Simulation summary

At the DFT-LDA level, ordered Sn0.5Ge0.5Se (#123) shows a formation energy of -0.3 eV/atom.

At the GGA-PBE level, V2NbMoO8 (Pm) shows a formation energy of -2.3 eV/atom.

According to GGA-PBE, RuVO3 (#161) (remark: not the ground state) has a formation energy of -1.6 eV/atom.

According to GGA-PBEsol, ordered Sn0.5Ge0.5Pb3 (#111) has a formation energy of 0.3 eV/atom.

According to GGA-PBEsol, Ba2LaAg5Se6 (#12) has a formation energy of -1.0 eV/atom.

According to GGA-PBE, cubic perovskite PTO (starting symmetry: Pmmm) (remark: doubtful: it includes the strain energy of another functional's geometry) has a formation energy of -2.2 eV/atom. Experiment gives PbTiO3 (macedonite, P4mm) a formation enthalpy of -1198.7 kJ/mol (298.15 K).

According to DFT-LDA, alpha-gallium phosphate (#152) (remark: doubtful: it includes the strain energy of another functional's geometry) has a formation energy of -2.3 eV/atom. Experiment gives it a formation enthalpy of -1413 kJ/mol (trigonal).

According to DFT-LDA, Pt2NiSi6 (#164) has a formation energy of -0.5 eV/atom.